DFT results

When unstrained SiC (3C, F-43m) is measured, the smallest direct gap is 6.0 eV (298 K). According to DFT (LDA), 15R-SiC (space group R3m) (+1.2% biaxial strain in the (0001) plane) has a calculated E_g^dir of 3.260 eV.